Simulation summary

At the a mean-field microkinetic model on optB88-vdW//rev-vdW-DF2 (worse than guessing on published processes) level, thermal ALD of RhSi on Si-terminated MnP-type RhSi(011) (axes b < a < c) from RhF6, then SiCl4, then H2 (doses: 10 Pa for 2 s then 100 Pa for 10 s then 100 Pa for 10 s, with 5 s purges) (remark: this model missed its lab check; saturation is unsure, as dense layers rebuild the surface; self-limited growth, off the film's composition) shows a net Rh growth per cycle (200 °C) of 1.0 atoms/nm², a net Si growth per cycle (200 °C) of 0.00 atoms/nm², a net Rh growth per cycle (300 °C) of 1.8 atoms/nm², a net Si growth per cycle (300 °C) of 0.00 atoms/nm², a net Rh growth per cycle (400 °C) of 2.3 atoms/nm² and a net Si growth per cycle (400 °C) of 0.00 atoms/nm². According to PBEsol on r²SCAN+rVV10 geometries, Sr substituting for Al at the 180° domain wall on (10-10) in wurtzite AlN (the zigzag inversion boundary IDB*, charge -1, one defect per 93 Å² of wall, wall moving held flat) (remark: not checked against measurements; uncorrected for its images' field, which can attract the wall) has a barrier for the wall to step through the defect (easier direction) of 3.207 eV, a barrier for the wall to step through the defect (harder direction) of 3.480 eV, a highest overall climb for the wall to pass the defect (easier direction) of 3.399 eV and a highest overall climb for the wall to pass the defect (harder direction) of 3.480 eV. At the rev-vdW-DF2 level, the elementary step CCHCO* + * → CHC* + CO* on Ni(111) (remark: this method missed its lab check) shows an activation barrier from the adsorbed reactant of 0.47 eV. According to rev-vdW-DF2, the reaction RuO4* → RuO3* + O* on Ru(0001) (remark: this method missed its lab check; it probably has a faster way to split; the saddle is mainly another motion than the bond's breaking; further bonds break past the saddle) has an activation barrier from the adsorbed reactant of 0.13 eV and an energy of the transition state relative to the gas-phase reactant of -4.57 eV. At the detailed balance with unit sticking on rev-vdW-DF2 level, CH3CH2CH3 on the Al-terminated (110) surface of Al3Ta (remark: this method missed its lab check on binding energies) shows a log10 of the desorption rate constant in s⁻¹ (200 °C) of 12.3, a log10 of the desorption rate constant in s⁻¹ (300 °C) of 12.6 and a log10 of the desorption rate constant in s⁻¹ (400 °C) of 12.8. At the ωB97M-V/SMD//B3LYP-D4 level, the wet chemical oxidation of the Si-Ge bond in SiGe (cluster model SiH2(GeH3)-GeH3) by aqueous H2O2 (3 further explicit waters, etchant at 1 mol/L, multistep oxidation) (remark: this method missed its lab check; the change with temperature is unreliable; ωB97M-V's barriers for Ge and SiGe are far above those from measured etch rates) shows a Gibbs energy barrier at 80 °C (largest rise from the reactants or any minimum reached first) of 139.2 kJ/mol and a log10 of the Eyring rate per bond in s⁻¹ (80 °C, 1 mol/L of etchant) of -7.7. At the rev-vdW-DF2//r²SCAN+rVV10 level, the reaction AcOH → OAc* + H* (by O-H scission; AcOH = acetic acid) on OH-terminated wz-CoO(0001), 5.7 bridge-bonded OH per nm², a model for cobalt's native oxide (1.40 nm² cell) (remark: not checked against measurements; this method nearly closes the oxide's gap) shows a reaction energy (from the separated reactants to the adsorbed products, with the surface annealed) of -1.60 eV. At the r2SCAN level, the 60° perfect dislocation in ZnTe (F-43m) (Burgers vector 1/2⟨110⟩, line along ⟨110⟩, glide plane (111), core structure: glide set, with a 5/7 ring and a single period, dipole array with cores 21 Å apart) (remark: not checked against measurements; the cell has little or no gap, so it may not be converged) shows a shortest Zn-Te bond (at the Te core) of 2.57 Å, a longest Zn-Te bond (at the Te core) of 2.84 Å and a Te-Te bond length (at the Te core) of 2.83 Å. According to r²SCAN-D4//ωB97X-D3(BJ), gaseous SiCpH3 (name: (cyclopentadienyl)silane) (remark: not checked against measurements; the ion is at best metastable) has an adiabatic electron affinity of -0.34 eV and an anion vertical detachment energy of 1.55 eV. At the PBEsol level, a single Au atom adsorbed on Cu(111) (unreacted with the surface) (remark: the same calculation in r2SCAN+rVV10 missed its lab check) shows a binding energy against the free atom (positive if bound) of 3.32 eV. According to B2GP-PLYP-D3(BJ)//ωB97X-D3(BJ), the gas-phase dissociative ionization e⁻ + Ta(tBu)F4 → TaF4 + tBu⁺ + 2 e⁻ (remark: not checked against measurements) has a thermochemical threshold energy at 0 K of 9.46 eV. At the CCSD(T)//ωB97X-D3(BJ) level, the gas-phase dissociative electron attachment e⁻ + HfCpF → HfF + Cp⁻ (remark: not checked against measurements) shows a thermochemical threshold energy at 0 K of 2.41 eV. According to PBEsol on HSE06 geometries, P on Si's site next to interstitial O in α-quartz SiO2 (P3221) (charge 0, spin 1/2, about C2 symmetry, nucleus: Si with 4 O at 1.61 to 1.62 Å, 3.26 Å from the atom with the most spin, mean of 2 alike) (remark: the isotropic part lacks core polarization) has an isotropic ²⁹Si hyperfine coupling a of -0.01 MHz and an axial ²⁹Si hyperfine coupling b (A∥ = a + 2b) of -0.33 MHz. At the rev-vdW-DF2 level, the reaction CCHCH2CC* → CCH2CHC* + C* on Ir(111) (remark: this method missed its lab check) shows an activation barrier from the adsorbed reactant of 1.22 eV. At the r2SCAN level, w-AlN:(Ca,O) with Ca substituting 2.08% of cations and O substituting 2.08% of anions (stress-free, one quasi-random Al47CaN47O cell) (remark: the same calculation in r2SCAN+rVV10 missed its lab check) shows an optical permittivity perpendicular to c of 4.18 and an optical permittivity along c of 4.37. According to scalar-relativistic r²SCAN, an isolated Zn⁰–Nb⁰ atom pair (lowest electronic state found, classical scattering by the repulsive part of the potential, by centre-of-mass energy) (remark: not checked against measurements) has a momentum-transfer cross section (at 100 eV) of 4.10 Å², a momentum-transfer cross section (at 300 eV) of 2.53 Å², a momentum-transfer cross section (at 1000 eV) of 1.40 Å² and a momentum-transfer cross section (at 3000 eV) of 0.755 Å². According to RPBE//rev-vdW-DF2, atomic Cl adlayer on Si-terminated Mo3Si(110) (1.35 nm² cell) (remark: not checked against measurements; the surface itself rearranges; at best metastable in rev-vdW-DF2; may be far too high, as forms that rebuild the surface were set aside) has a mean formation energy per adsorbate (13.3 per nm², against Cl2(g)) of -0.84 eV. At the transition-state theory on HSE06-D3(BJ)//r²SCAN+rVV10 level, the reaction O-H* + HfI4 → O-HfI3* + HI at a full inhibitor layer of trimethoxy(propyl)silane (bound by Si(nPr)(OMe)3 + H* → SiC5H13O2* + CH4O; 2.5 per nm²), less one molecule per cell, on amorphous HfO2 with 6.7 OH per nm² (1.19 nm² cell, gas at 10 Pa) (remark: not checked against measurements; from a constrained structure, not a true saddle; one patch of a glass that a learned potential made; the constraint may raise the top; the true top may be higher; with estimated vibrations) shows a Arrhenius activation energy of the reaction from the adsorbed state (250 °C) of 1.29 eV, a log10 of the rate constant of the reaction from the adsorbed state in s⁻¹ (250 °C) of 0.7 and a log10 of the reaction probability per collision (250 °C) of -0.3. According to LC-ωPBE-D3(BJ)/SMD//B3LYP-D4, Si-H cleavage by OH⁻(aq) in Si(OH)2F-H (3 further explicit waters, etchant at 1 mol/L, associative path) (remark: this method missed its lab check) has a Gibbs energy barrier at 25 °C (largest rise from the reactants or any minimum reached first) of 47.1 kJ/mol and a log10 of the Eyring rate per bond in s⁻¹ (25 °C, 1 mol/L of etchant) of 4.5. At the r2SCAN level, cleavage on the (100) plane of Pt (Fm-3m) (cut between atomic planes 1.97 Å apart) (remark: a lower, probably false magnetic state was set aside) shows a traction (at a rigid opening of 0.15 Å) of 16.7 GPa, a traction (at a rigid opening of 0.3 Å) of 25.8 GPa, a traction (at a rigid opening of 0.45 Å) of 29.5 GPa, a traction (at a rigid opening of 0.54 Å) of 30.0 GPa, a traction (at a rigid opening of 0.6 Å) of 29.8 GPa and a traction (at a rigid opening of 0.8 Å) of 27.3 GPa. At the r²SCAN ΔSCF on r²SCAN+rVV10 geometries level, a surface W atom (bonded to H and 10 W, and to 2 C of the adsorbate; 0.1 Å above the adsorbate-free surface's top heavy atom) beside reacted GaEt3 (split into C4H10Ga (on W) and C2H5 (on W)) on pristine tungsten (110) substrate (coverage 0.88 per nm²) (remark: its lab check passed, but had no case like this; other products may be lower) shows a core-level W 4f7/2 binding energy (from the Fermi level, calibrated to one measured line) of 31.41 eV, a core-level W 4f7/2 binding-energy shift (relative to the substrate's own line) of 0.02 eV, an initial-state part of the W 4f7/2 shift (relative to the substrate's own line) of 0.15 eV and a final-state (screening) part of the W 4f7/2 shift (relative to the substrate's own line) of -0.13 eV. According to HSE06 on r²SCAN geometries, an In atom (neighbours O at 2.12, 2.19, 2.21, 2.26 and 2.26 Å; nearest metal In at 3.11 Å; 2.02 Å from the defect) with the most spin in its sphere at an O vacancy (charge +1; the missing O was bonded to 4 In; nearest metals In at 2.0 Å, In at 2.0 Å, In at 2.3 Å, In at 3.6 Å and In at 3.7 Å) in amorphous multicomponent oxide with In, Ga and Zn cations in a mole ratio of 5:1:3 (remark: a learned potential made the glass; it may ionize in a larger cell; this form is never the stable one in HSE06) has a net s spin on the atom (in its PAW sphere) of 0.057 electrons, a net p spin on the atom (in its PAW sphere) of 0.039 electrons and a net d spin on the atom (in its PAW sphere) of 0.008 electrons. According to DD-PBE0 on HSE06 geometries, a pair made of a substitutional nitrogen atom and a substitutional carbon atom in Si-I (charge 0, spin 1/2, about C3v symmetry, nucleus: Si with 4 Si at 2.35 to 2.36 Å, 4.03 Å from the atom with the most spin, mean of 3 alike) (remark: sensitive to the k-mesh; the isotropic part lacks core polarization) has an isotropic ²⁹Si hyperfine coupling a of 3.91 MHz and an axial ²⁹Si hyperfine coupling b (A∥ = a + 2b) of -0.73 MHz. According to PBEsol on r²SCAN+rVV10 geometries, the (10-10)-plane 180° domain wall of wz-Al0.796Sc0.204N (the zigzag inversion boundary IDB*, one random arrangement of 216 sites) (remark: not checked against measurements) has a wall energy of 181 mJ/m².